Computed values

* amorphous Ga-Zn oxide (Ga:Zn = 1:2), O atom (bonded to 1 Ga and 2 Zn at 1.81 to 1.92 Å), defect-free, quenched sample 7: r2SCAN with semicore states (remark: such values missed their lab check; a learned potential made the glass) ¹⁷O C_Q 4.38 MHz
* a-GaZnO (Ga:Zn = 5:1), O atom (bonded to 3 Ga; 3.92 Å from the defect) at interstitial H (charge -1; as H on metal; nearest metals Ga at 1.6 Å, Ga at 1.6 Å, Ga at 2.9 Å, Ga at 3.0 Å and Ga at 3.3 Å): HSE06 on r2SCAN geometries (remark: such values missed their lab check; a learned potential made the glass; usually not the lowest form at this charge) ¹⁷O C_Q 5.73 MHz
* a-In–Ga–Zn–O with cation ratio In:Ga:Zn = 1:4:1, O atom (bonded to 4 Ga; 3.67 Å from the defect) at interstitial H (charge -1; as a hydroxyl; nearest metals Zn at 2.3 Å, Ga at 2.3 Å, In at 2.5 Å, Ga at 2.8 Å and Ga at 3.0 Å): LAK on r2SCAN geometries (remark: such values missed their lab check; a learned potential made the glass; metals trap two of the electrons, and in HSE06 such forms are almost never as stable as charge +1) ¹⁷O C_Q 1.95 MHz
* non-crystalline In2O3, O atom (bonded to 4 In at 2.07 to 2.23 Å), defect-free, melt-quenched sample 6: LAK on r2SCAN geometries (remark: such values missed their lab check; a learned potential made the glass) ¹⁷O C_Q -3.08 MHz
* amorphous In-Ga oxide (In:Ga = 1:5), O atom (bonded to 3 Ga; 3.19 Å from the defect) at an O vacancy (charge +2; the missing O was bonded to 1 In and 2 Ga; nearest metals Ga at 2.5 Å, In at 2.7 Å, In at 3.4 Å, Ga at 3.6 Å and Ga at 3.7 Å): DFT (r2SCAN) (remark: such values missed their lab check; a learned potential made the glass; includes a lasting rearrangement of the glass) ¹⁷O C_Q 5.32 MHz, asymmetry parameter η of the electric field gradient tensor 0.69
* a-In–Ga–Zn–O with cation ratio In:Ga:Zn = 3:2:1, O atom (bonded to 1 In, 2 Ga and 1 Zn; 3.38 Å from the defect) at an O vacancy holding one H (charge -1; as H on metal; the missing O was bonded to 2 In, 1 Ga and 1 Zn; nearest metals Ga at 1.6 Å, In at 2.1 Å, In at 2.2 Å, Zn at 2.9 Å and Zn at 3.0 Å): DFT (r2SCAN) (remark: such values missed their lab check; a learned potential made the glass; it may ionize in a larger cell; metals trap two of the electrons, and in HSE06 such forms are almost never as stable as charge +1; the sign means little, as η is near 1) ¹⁷O C_Q 1.39 MHz, asymmetry parameter η of the electric field gradient tensor 0.95
* a-InZnO (In:Zn = 5:1), O atom (bonded to 3 In; 2.88 Å from the defect) at interstitial H (charge -1; as a hydroxyl; nearest metals In at 2.7 Å, In at 2.7 Å, In at 2.9 Å, In at 3.3 Å and In at 3.3 Å): LAK on r2SCAN geometries (remark: such values missed their lab check; a learned potential made the glass; metals trap two of the electrons, and in HSE06 such forms are almost never as stable as charge +1; includes a lasting rearrangement of the glass) ¹⁷O C_Q 3.14 MHz
* a-InZnO (In:Zn = 1:2), O atom (bonded to 1 In and 3 Zn; 3.08 Å from the defect) at an O vacancy (charge +2; the missing O was bonded to 4 Zn; nearest metals Zn at 2.0 Å, Zn at 2.4 Å, Zn at 2.8 Å, Zn at 2.8 Å and Zn at 3.1 Å): DFT (r2SCAN) (remark: such values missed their lab check; a learned potential made the glass; includes a lasting rearrangement of the glass) ¹⁷O C_Q -2.41 MHz, asymmetry parameter η of the electric field gradient tensor 0.70
* a-In–Ga–Zn–O with cation ratio In:Ga:Zn = 1:3:2, O atom (bonded to 2 Ga and 1 Zn; 2.96 Å from the defect) at an O vacancy holding one H (charge +1; as H on metal; the missing O was bonded to 3 Ga; nearest metals Ga at 1.8 Å, Ga at 1.8 Å, Ga at 3.3 Å, Ga at 3.4 Å and Ga at 3.4 Å): DFT (r2SCAN) (remark: such values missed their lab check; a learned potential made the glass) ¹⁷O C_Q 5.77 MHz, asymmetry parameter η of the electric field gradient tensor 0.68
* amorphous In-Ga-Zn oxide (In:Ga:Zn = 1:1:4), O atom (bonded to 2 Ga and 2 Zn; to 2 Ga and 1 Zn without the defect; 3.39 Å from the defect) at an O vacancy holding one H (charge -1; as H on metal; the missing O was bonded to 2 Ga and 2 Zn; nearest metals Zn at 1.3 Å, Ga at 1.9 Å, Ga at 2.4 Å, Zn at 2.5 Å and Zn at 2.9 Å): DFT (r2SCAN) (remark: such values missed their lab check; a learned potential made the glass; metals trap two of the electrons, and in HSE06 such forms are almost never as stable as charge +1; the sign means little, as η is near 1) ¹⁷O C_Q 3.49 MHz, asymmetry parameter η of the electric field gradient tensor 0.99
* amorphous In-Ga-Zn oxide (In:Ga:Zn = 2:3:1), O atom (bonded to 1 In, 1 Ga and 1 Zn at 1.83 to 2.10 Å), defect-free, quenched sample 5: LAK on r2SCAN geometries (remark: such values missed their lab check; a learned potential made the glass) ¹⁷O C_Q 4.35 MHz
* non-crystalline InGaZnO4, O atom (bonded to 2 Ga and 1 Zn; 3.41 Å from the defect) at an O vacancy with one H 3.5 Å away (charge -1; as H on metal; the missing O was bonded to 3 In and 1 Zn; the metals nearest to the vacant site are Zn at 1.5 Å, Zn at 1.7 Å, Zn at 1.8 Å, Zn at 2.4 Å and Zn at 3.2 Å): DFT (r2SCAN) (remark: such values missed their lab check; a learned potential made the glass; metals trap two of the electrons, and in HSE06 such forms are almost never as stable as charge +1; includes a lasting rearrangement of the glass) ¹⁷O C_Q 3.61 MHz, asymmetry parameter η of the electric field gradient tensor 0.84